Task: estimate the ωB97M-V//ωB97X-D3(BJ) result for the gas-phase ion-pair formation e⁻ + GaHMeCl → GaHMe⁺ + Cl⁻ + e⁻ (remark: not checked against measurements).
Answer: thermochemical threshold energy at 0 K 7.44 eV

Q: What does PBE0-D3(BJ)//ωB97X-D3(BJ) give for the gas-phase dissociative ionization e⁻ + AlF3(PMe3) → AlF2(PMe3) + F⁺ + 2 e⁻ (remark: not checked against measurements)?
A: The thermochemical threshold energy at 0 K is 24.25 eV.

Task: estimate the CCSD(T)//ωB97X-D3(BJ) result for the gas-phase dissociative electron attachment e⁻ + SiF2(SMe) → SiF2 + SMe⁻ (remark: not checked against measurements).
Answer: thermochemical threshold energy at 0 K -0.21 eV

Q: What does B2GP-PLYP-D3(BJ)//ωB97X-D3(BJ) give for the gas-phase dissociative ionization e⁻ + GaMe2(SMe) → GaMe2⁺ + SMe + 2 e⁻ (remark: not checked against measurements)?
A: The thermochemical threshold energy at 0 K is 9.46 eV.

Task: estimate the B2GP-PLYP-D3(BJ)//ωB97X-D3(BJ) result for dissociative electron attachment to gas-phase ZrCl₃Br yielding Cl⁻ and ZrCl₂Br (remark: not checked against measurements).
Answer: thermochemical threshold energy at 0 K 1.43 eV

Task: estimate the B2GP-PLYP-D3(BJ)//ωB97X-D3(BJ) result for the gas-phase dissociative ionization e⁻ + SiMe2(vinyl) → SiMe(vinyl)⁺ + CH3 + 2 e⁻ (remark: not checked against measurements).
Answer: thermochemical threshold energy at 0 K 10.19 eV

Q: What does ωB97M-V//ωB97X-D3(BJ) give for the electron-induced loss of a singly charged oxygen cation from gas-phase ReO(OH) leaving neutral Re(OH) and 2 free electrons (remark: not checked against measurements)?
A: The thermochemical threshold energy at 0 K is 20.33 eV.

Q: What does B2GP-PLYP-D3(BJ)//ωB97X-D3(BJ) give for the gas-phase dissociative electron attachment e⁻ + MgClI → MgI + Cl⁻ (remark: not checked against measurements)?
A: The thermochemical threshold energy at 0 K is 1.10 eV.

Task: estimate the CCSD(T)//ωB97X-D3(BJ) result for dissociative electron attachment to gas-phase WSCl₄ yielding Cl⁻ and WSCl₃ (remark: not checked against measurements; some of this molecule's thresholds have a large triples correction).
Answer: thermochemical threshold energy at 0 K -0.63 eV

Task: estimate the B2GP-PLYP-D3(BJ)//ωB97X-D3(BJ) result for the gas-phase dissociative electron attachment e⁻ + AlH2(NEt2) → AlH(NEt2)⁻ + H (remark: not checked against measurements).
Answer: thermochemical threshold energy at 0 K 2.59 eV

Q: What does r2SCAN-D4//ωB97X-D3(BJ) give for the SiHClBr⁻ + Cl dissociation channel of electron attachment to an isolated SiHCl₂Br molecule (remark: not checked against measurements)?
A: The thermochemical threshold energy at 0 K is 2.30 eV.

Q: What does B2GP-PLYP-D3(BJ)//ωB97X-D3(BJ) give for the RuO₂⁻ + I dissociation channel of electron attachment to an isolated RuO₂I molecule (remark: not checked against measurements)?
A: The thermochemical threshold energy at 0 K is 0.40 eV.

Task: estimate the B2GP-PLYP-D3(BJ)//ωB97X-D3(BJ) result for the gas-phase dissociative electron attachment e⁻ + BBr3(PMe3) → BBr2(PMe3) + Br⁻ (remark: not checked against measurements).
Answer: thermochemical threshold energy at 0 K 0.69 eV

Q: What does ωB97M-V//ωB97X-D3(BJ) give for the gas-phase dissociative electron attachment e⁻ + TiCl3(OtBu) → TiCl3⁻ + OtBu (remark: not checked against measurements)?
A: The thermochemical threshold energy at 0 K is 1.85 eV.

Task: estimate the PBE0-D3(BJ)//ωB97X-D3(BJ) result for the gas-phase dissociative ionization e⁻ + IrCp(CO)(NCMe) → IrCp(NCMe)⁺ + CO + 2 e⁻ (NCMe: acetonitrile) (remark: not checked against measurements).
Answer: thermochemical threshold energy at 0 K 8.58 eV

Q: What does B2GP-PLYP-D3(BJ)//ωB97X-D3(BJ) give for F⁻ formation from gaseous TaHF₄ by electron-induced ion-pair dissociation, leaving TaHF₃⁺ (remark: not checked against measurements)?
A: The thermochemical threshold energy at 0 K is 10.34 eV.